Simulation summary

Calculations on As3 Ga4 In1 Sb2 in R3m with DFT (PBEsol) yield an electronic DOS in a window of about ±0.2 eV centered on the Fermi energy of 0.031 states/eV per atom.
Calculations on a Cd1 Hg2 S1 Se2(100) slab in Cmc2₁ (film thickness 19.2 Å) with r2SCAN meta-GGA yield an ionisation energy of 5.8 eV.